Calculated properties

Si(111) covered by 1 ML H (one per top Si atom), etch step (*Si)GeCl3 + H(g) → *Si• + GeHCl3(g) (H• breaking the last Ge-Si back bond, from the Ge side), 1.15 nm² cell / HSE06-D3(BJ)//r²SCAN+rVV10 (remark: this method missed its lab check on barriers; its electronic state is in doubt; semilocal DFT tends to lower or remove radicals' barriers; the saddle covers only a later part of the step; the saddle covers only part of the step) / ETS − E_products(ads): 0.76 eV